Calculated properties

Task: estimate the DFT-PBEsol result for Ru diffusion along the coincidence interface of Mo(001) with TiN(001) (matched at 8:9 surface cells, rotated by 45°, TiN strained by -0.7% and -0.7%) (remark: the same calculation in r2SCAN missed its lab check; an idealized interface).
Answer: activation energy for diffusion along [010] (including any defect formation energy) 3.43 eV, activation energy for diffusion along [-100] (including any defect formation energy) 3.43 eV, activation energy difference relative to bulk diffusion, along the easiest direction -0.33 eV and Q$_{gb}$,min − Q$_{bulk}$ + E$_{seg}$ -2.17 eV

Q: What does DFT-PBEsol give for Cl diffusion along the (11-22)[1-100] symmetric tilt grain boundary in hcp Ru (remark: the same calculation in r2SCAN missed its lab check)?
A: The activation energy for diffusion along [1-100] (including any defect formation energy) is 3.78 eV, the activation energy for diffusion along [11-2-3] (including any defect formation energy) is 3.01 eV, the activation energy difference relative to bulk diffusion, along the easiest direction is -1.06 eV and the Q$_{gb}$,min − Q$_{bulk}$ + E$_{seg}$ is -1.94 eV.

Task: estimate the RPBE result for Ge transport along the Σ11 (113)/[1-10] symmetric tilt grain boundary in face-centred cubic Cu (remark: the same calculation in r2SCAN missed its lab check).
Answer: activation energy for diffusion along [1-10] (including any defect formation energy) 1.06 eV, activation energy for diffusion along [33-2] (including any defect formation energy) 1.45 eV, activation energy difference relative to bulk diffusion, along the easiest direction -0.45 eV and Q$_{gb}$,min − Q$_{bulk}$ + E$_{seg}$ -0.57 eV

Q: What does RPBE give for GB diffusion of Hf in the Σ5 (210)[001] symmetric tilt GB of fcc Rh (remark: the same calculation in r2SCAN missed its lab check; may depend on the cell's width)?
A: The activation energy for diffusion along [001] (including any defect formation energy) is 2.11 eV, the activation energy difference relative to bulk diffusion, along the easiest direction is -1.17 eV and the Q$_{gb}$,min − Q$_{bulk}$ + E$_{seg}$ is -1.63 eV.

Q: What does DFT-PBEsol give for Si diffusion along the Σ13 symmetric tilt grain boundary of bcc Mo with boundary plane (510) and tilt axis [001] (remark: the same calculation in r2SCAN missed its lab check)?
A: The activation energy for diffusion along [001] (including any defect formation energy) is 2.45 eV.

Task: estimate the DFT-r2SCAN result for F diffusion along the Σ3(111)[1-10] symmetric tilt GB in fcc Al (remark: this method missed its lab check).
Answer: activation energy for diffusion along [1-10] (including any defect formation energy) 0.84 eV, activation energy for diffusion along [11-2] (including any defect formation energy) 0.84 eV, activation energy difference relative to bulk diffusion, along the easiest direction -0.02 eV and Q$_{gb}$,min − Q$_{bulk}$ + E$_{seg}$ -0.08 eV

Task: estimate the RPBE result for B diffusion along the coincidence interface of Ru(0001) with Ta-terminated WC-type TaN(0001) (16:13 coincidence cell, rotation angle 13.9°, TaN strained by 2.2% and 2.2%) (remark: the same calculation in r2SCAN missed its lab check; an idealized interface).
Answer: activation energy for diffusion along [2-1-10] (including any defect formation energy) 2.55 eV, activation energy for diffusion along [01-10] (including any defect formation energy) 2.55 eV, activation energy difference relative to bulk diffusion, along the easiest direction 0.88 eV and Q$_{gb}$,min − Q$_{bulk}$ + E$_{seg}$ -0.71 eV

Task: estimate the RPBE result for Th diffusion along the coincidence interface of Ir(111) with bcc Ta(110) (6:5 interface supercell, azimuthal rotation 19.5°, misfit strain of 0.8% and -1.3% taken up by Ta) (remark: the same calculation in r2SCAN missed its lab check; an idealized interface; may depend on the cell's width).
Answer: activation energy for diffusion along [-101] (including any defect formation energy) 2.14 eV, activation energy for diffusion along [1-21] (including any defect formation energy) 2.14 eV, activation energy difference relative to bulk diffusion, along the easiest direction -0.72 eV and Q$_{gb}$,min − Q$_{bulk}$ + E$_{seg}$ -1.37 eV

Q: What does DFT-PBEsol give for Nb diffusion in bulk Ir (remark: the same calculation in r2SCAN missed its lab check)?
A: The activation enthalpy of diffusion, including any defect formation enthalpy is 4.72 eV.

Q: What does DFT-r2SCAN give for interfacial diffusion of Ag at the Cu(111)/TaN(0001) coincidence interface with Ta-terminated WC-type TaN (4:3 coincidence cell, rotation angle 30°, TaN strained by -0.6% and -0.6%) (remark: this method missed its lab check; an idealized interface)?
A: The activation energy for diffusion along [-101] (including any defect formation energy) is 1.11 eV, the activation energy for diffusion along [1-21] (including any defect formation energy) is 1.11 eV, the activation energy difference relative to bulk diffusion, along the easiest direction is -0.69 eV and the Q$_{gb}$,min − Q$_{bulk}$ + E$_{seg}$ is -0.71 eV.